Within RPBE on rescaled PBEsol geometries, the type A step (close-packed edge, {100}-type riser) between (111) terraces of Pt [Fm-3m] (non-reconstructed (335) vicinal slab, 1 ML step height, 8.8 Å terrace width) (remark: the same calculation in r2SCAN+rVV10 missed its lab check) is found to have a step formation energy E_step per unit cell along the step of 266 meV and a step formation energy β per unit length of 94.2 meV/Å.

the step N2H4* → NH2NH* + H* on hfac-precovered Ru(0001) (1.3 hfac/nm²) (1.59 nm² cell, hfac: hexafluoroacetylacetonate) was studied in harmonic transition-state theory on r²SCAN+rVV10//rev-vdW-DF2 (remark: the same calculation in rev-vdW-DF2 missed its lab check on clean surfaces' barriers), where its log10 of the forward rate coefficient in s⁻¹ at 200 °C equals 2.3, its log10 of the forward rate coefficient in s⁻¹ at 300 °C equals 4.3, its log10 of the forward rate coefficient in s⁻¹ at 400 °C equals 5.7 and its log₁₀(k_−1/s⁻¹), reverse step, per site with θ = 1 for each reacting adsorbate, T = 300 °C equals -1.0.

Within r²SCAN on HSE06 geometries, the Nb_Zr–Sr_Zr complex in monoclinic ZrO2 (charge -2, spin 1/2, about C1 symmetry, nucleus: Zr with 7 O at 2.06 to 2.27 Å, 3.41 Å from the atom with the most spin) is found to have a Voronoi spin population of the atom of 0.010 electrons.

KTaO3 [Pm-3m] (cubic perovskite structure, in shear on (110) along [1-10], other stresses relaxed) was studied in HSE06 on r²SCAN geometries (remark: the same calculation in r2SCAN missed its lab check; in r2SCAN an instability sets in before the peak), where its estimated ideal shear strength (ISS) at the peak strain from r2SCAN equals 32.2 GPa.

Al on Zr's site next to W on Hf's site in HfZrO4 [Pc] (polar orthorhombic phase, Hf and Zr in alternate (001) planes, charge -1, spin 1, about C1 symmetry) was studied in r²SCAN on HSE06 geometries, where its total spin population on the Al atoms equals 0.01 electrons, its total spin population on the Hf atoms equals 0.03 electrons, its total spin population on the O atoms equals 0.42 electrons, its total spin population on the W atoms equals 1.48 electrons and its total spin population on the Zr atoms equals 0.06 electrons.

Within PBEsol on HSE06 geometries, the Mg_C–S_C complex in diamond (C) (charge +1, spin 1/2, about C3v symmetry, nucleus: S with 3 C at 1.75 Å and 1 Mg at 2.16 Å, part of the defect, 2.52 Å from the atom with the most spin) (remark: the isotropic part lacks core polarization) is found to have an isotropic component of the sulfur-33 hyperfine interaction of 246 MHz and an anisotropic ³³S hyperfine parameter b (A∥ = a + 2b) of 13.7 MHz.

Within r²SCAN+rVV10//rev-vdW-DF2, CH3CCCHCCHCH(ads) → CHCHCCHC(ads) + CH3C(ads) on mixed-terminated (Co/Si) CoSi2(110) (remark: not checked against measurements) is found to have a surface reaction energy ΔE, each adsorbate in its own cell of -0.14 eV.

Within rev-vdW-DF2, gaseous Fe(C9H10BN6)2 (C9H10BN6 has SMILES c1cnn([BH-](n2cccn2)n2cccn2)c1) (from the P42/ncm crystal, 4 f.u. per primitive cell) is found to have a total dipole moment of 0.00 D, a lowest harmonic vibrational frequency of 51 cm-1 and an average Fe–N bond length of 1.938 Å.

interstitial H near the interface of Al2O3 on Si(001) (1.0 Å into the amorphous Al2O3 from interface 2, the lower (001) face of Si against Al2O3, bonded to 1 O at charge +1, bonded to 1 Si at charge -1) was studied in r2SCAN meta-GGA (remark: one site in one model; one charge is only metastable; its rebonding leaves an atom further out short of a bond; its depth differs with its charge; the same calculation in HSE06 missed its lab check), where its energy of the 0/-1 charge transition level above the valence-band maximum of silicon equals -0.48 eV.

Within DD-RSH-CAM, an As_S center in Ge4SeS3 [P-1] (ordered compound, not a random alloy, Wyckoff site 2i, 3 × Ge at d_avg = 2.44 Å) (remark: a further charge may be stable; this method missed its lab check) is found to have a minimum stable charge q_min of -1 e.

Within LAK on r²SCAN geometries, a Zn atom (bonded to 4 O; 2.42 Å from the defect) at an O vacancy holding two H (charge 0; as two H on metals; the missing O was bonded to 2 Ga and 1 Zn; nearest metals Ga at 1.8 Å, Ga at 2.4 Å, Zn at 2.6 Å, Ga at 3.0 Å and Ga at 3.6 Å) in a-InGaZnO (In:Ga:Zn = 1:4:1) (remark: such values missed their lab check; a learned potential made the glass; includes a lasting rearrangement of the glass) is found to have a ⁶⁷Zn quadrupolar coupling constant C_Q of 29.1 MHz.

Within rev-vdW-DF2 with spin-orbit coupling, α-In2Se3-structured bilayer In2S3 with cation coordination 4-6-6-4 and site sequence AbBcA BaCcB from bottom to top (P⊥ = 4 GPa, sites bottom → top, anions uppercase) (remark: not checked against measurements; a layer's own planes slip at some shifts, so it may keep its form only by symmetry) is found to have a V_top − V_bottom (mean electrostatic potential at each layer's atoms) of 25.6 mV.

A Ga atom (with a share of the trapped electrons; neighbours O at 1.84, 1.91 and 1.94 Å; nearest metal Ga at 2.47 Å; 2.56 Å from the defect) at interstitial H (charge -1; as a hydroxyl; nearest metals Zn at 2.4 Å, Zn at 2.5 Å, Ga at 2.6 Å, Zn at 2.7 Å and Ga at 3.2 Å) in amorphous gallium-zinc oxide (1:2 Ga:Zn) was studied in LAK on r²SCAN geometries (remark: such values missed their lab check; a learned potential made the glass; the structure isn't a minimum in HSE06; metals trap two of the electrons, and in HSE06 such forms are almost never as stable as charge +1; includes a lasting rearrangement of the glass), where its ⁷¹Ga quadrupolar coupling constant C_Q equals -23.1 MHz and its asymmetry ηQ of the quadrupole coupling tensor equals 0.84.

Within r2SCAN meta-GGA, C at the Σ3(110) twist GB in bcc W (interstitial solute, N/A = 4.69 nm⁻²) is found to have a nearest-neighbor C-W distance (shortest) of 2.07 Å, a Bader-analysis charge state of the carbon solute (negative = electrons gained) of -1.65 e and an additional expansion perpendicular to the boundary plane vs. the clean boundary of 0.18 Å.

Al3Ni [Pnma] (Fe3C-type structure (c < a < b), (010)[001] shear, other stress components relaxed) was studied in DFT (PBEsol), where its true (Cauchy) shear stress when sheared by 1.4% equals 1.23 GPa, its true (Cauchy) shear stress when sheared by 3.5% equals 3.04 GPa, its true (Cauchy) shear stress when sheared by 7% equals 5.66 GPa, its true (Cauchy) shear stress when sheared by 10.5% equals 7.41 GPa, its true (Cauchy) shear stress when sheared by 14% equals 8.75 GPa and its true (Cauchy) shear stress when sheared by 15.8% equals 9.12 GPa.

Within HSE06 + a hydrogenic model with r²SCAN's band mass, a Cl_Se center in Zn7MgSe8 [F-43m] (ordered alloy, 16e, local environment 3Zn+1Mg, average bond 2.47 Å) (remark: the host's gap may be too narrow; this method missed its lab check) is found to have a (1+/0) thermodynamic transition level above the valence band edge of 2.47 eV and a (1+/0) thermodynamic transition level below the conduction band edge of 0.02 eV.

Within r2SCAN meta-GGA, O interstitial in low-density amorphous InGaZnO4 (5.53 g/cm³) (at a site where it rests at charge 0 as a peroxide ion, with O bonded to Zn at 2.00 Å, Ga at 2.05 Å, In at 2.38 Å, and O bonded to Zn at 1.97 Å, Zn at 2.11 Å, Fermi level at the conduction band minimum, against ½O2) (remark: a learned potential made the glass; not checked against measurements, and a related check on crystals missed; one site in one model; includes a lasting rearrangement of the glass) is found to have a formation energy at charge -2 of -1.03 eV.

calcium-doped tetragonal ZrO2 (space group P42/nmc) with Ca on 6.25% of its cation sites and compensating vacancies on 3.12% of its O sites (coherent with the (111) plane of the polar phase at 0% biaxial strain, in its own most stable orientation, one SQS supercell (Zr30Ca2O62)) was studied in r²SCAN+rVV10, where its CN_eff(Ca) equals 7.2, its mean bond length of calcium atoms equals 2.373 Å, its CN_eff(Zr) equals 6.7, its mean bond length of zirconium atoms equals 2.153 Å, its CN_eff(O) equals 3.4 and its mean bond length of oxygen atoms equals 2.161 Å.

An O atom (bonded to 1 In and 2 Ga at 1.81 to 2.35 Å) in a-InGaZnO (In:Ga:Zn = 1:2:1) (quenched sample no. 5, free of defects) was studied in r²SCAN with semicore states (remark: such values missed their lab check; a learned potential made the glass; the sign means little, as η is near 1), where its oxygen-17 quadrupolar coupling C_Q equals -5.00 MHz.

Within r²SCAN-D4/SMD//B3LYP-D4, W-O bond breaking by HF2⁻(aq) in WO3 modeled as a WO2(OH)-OWO2OH cluster (with 6 extra explicit water molecules and 1 M etchant, route where the new group first attaches to the metal) (remark: this method missed its lab check; the change with temperature is unreliable; the metal has fewer neighbors than in many solids, so may react far more easily than its film; the metal may hold too few waters; ωB97M-V's barriers on metals are below measured ones; forms with a further bridge, which can be much lower, were left out) is found to have a per-bond log10 TST rate (rate in s⁻¹) for 1 M etchant at T = 80 °C of 5.0.

Within r²SCAN molecular dynamics, one impact of a neutral 5 eV H atom on WSe2 monolayer (incidence 0° from the normal, target 0.1 Å from the outermost W, straight path 1.84 Å and 1.87 Å from two Se atoms at the top, T_slab = 0 K, depth counted down from the host's highest atom, negative above) (remark: one trajectory, not a mean) is found to have an Ek(slab) after 0.3 fs of 0.00 eV, an Ek(slab) after 2.3 fs of 0.00 eV, an Ek(slab) after 4.3 fs of 0.00 eV, an Ek(slab) after 6.4 fs of 0.00 eV, an Ek(slab) after 8.6 fs of 0.00 eV and an Ek(slab) after 11.4 fs of 0.04 eV.

Within rev-vdW-DF2, (Ni_WV_S) pair in suspended monolayer 2H-WS2 (remark: such values missed their lab check) is found to have a (1−/2−) thermodynamic transition level above the valence band edge of 2.58 eV, a (1−/2−) thermodynamic transition level below the conduction band edge of -0.71 eV and an absolute (-1/-2) transition level (vacuum level = 0) of -3.35 eV.

A Ga_Sb center in GaSb (charge -2, atom: Ga with 4 Ga at 2.42 to 2.43 Å, part of the defect) was studied in HSE06 ΔSCF on r²SCAN geometries (remark: such values missed their lab check, which had only other elements; one k-point can split like atoms by about 0.3 eV), where its Ga 2p BE shift vs. pristine crystal equals -1.74 eV.

one carbon atom introduced into the amorphous W4N structure (in one cell, at the highest saddle of the easiest endless path, with nearby atoms W 2.01, W 2.07, W 2.24, W 2.24, W 2.54 Å away, without zero-point energy) was studied in RPBE on rescaled r²SCAN geometries (remark: not checked against measurements; a cell of the glass isn't fully settled; the settled glass's own saddles weren't calculated, which makes the barrier unsure; for H in metallic glasses such barriers are mostly above the measured ones; a learned potential made the glass), where its Ea,perm per atom (diamond reference) equals 1.04 eV and its Ea for diffusion equals 1.68 eV.